DFT results

Within GGA-PBEsol, GaBP2 [No. 156] (biaxially strained by -3% in the (0001) plane) is found to have an average volume per atom of 14.8 Å³/atom. Pb2KRbS3 [No. 8] was studied in HISS, where its average volume per atom equals 33.3 Å³/atom. Within r²SCAN, CdPbAs2 [P-4m2] is found to have an average volume per atom of 30.0 Å³/atom. In4SbPBi2 [No. 82] (biaxially strained by +3% in the (001) plane) was studied in vdW-DF3-opt2, where its average volume per atom equals 35.0 Å³/atom. Cr4IrRh3 [I4/mmm] was studied in LDA, where its average volume per atom equals 12.2 Å³/atom. Within MS-PBEl, AlTe [No. 225] is found to have an average volume per atom of 24.6 Å³/atom. Pt2Rb4S2TeSe [No. 8] was studied in HSE, where its average volume per atom equals 29.7 Å³/atom. Within GGA-PBEsol, Pb3Ge11 [No. 160] is found to have an average volume per atom of 26.5 Å³/atom.